Simulation summary

crystal & space group & case & theory & D(E) averaged from about 0.2 eV below to about 0.2 eV above E$_{F}$ [states/eV per atom] & average Fermi velocity [10⁵ m/s] & direction-averaged Drude plasma frequency [eV] & intraband plasma energy for polarisation parallel to the basal plane [eV] & direction-averaged resistivity scaling figure of merit (ρ$_{0λ}$) [10⁻¹⁶ Ω m²] & resistivity–mean free path product in the basal plane [10⁻¹⁶ Ω m²] \\
\hline
Pt$_{3}$Zn & I4/mmm, #139 & lattice fixed to that of Ir$_{3}$Zn & r²SCAN & 1.008 & 3.018 & 4.973 & 5.086 & 8.784 & 7.630 \\